{"formula": "AgCl8Cu2Ir", "sg": "P-1, triclinic", "xc": "DFT (r2SCAN)", "sizes of spin moments (with spin-orbit coupling, Cu) [μB]": 0.34, "sizes of spin moments (with spin-orbit coupling, Ir) [μB]": 0.15}
{"formula": "Cl6GaNpRb2", "sg": "P-1, triclinic", "xc": "r²SCAN+rVV10", "sizes of spin moments (with spin-orbit coupling, Np) [μB]": 3.54, "net spin moment (with spin-orbit coupling) [μB per formula unit]": 3.88}
{"formula": "Am3Fr2O6", "sg": "C2/m, monoclinic", "xc": "DFT (r2SCAN)", "sizes of spin moments (with spin-orbit coupling, Am) [μB]": 5.00, "net spin moment (with spin-orbit coupling) [μB per formula unit]": 16.49}
{"formula": "CuHg(SeO3)2", "sg": "P21/c", "xc": "r²SCAN+U", "sizes of spin moments (with spin-orbit coupling, Cu) [μB]": 0.71}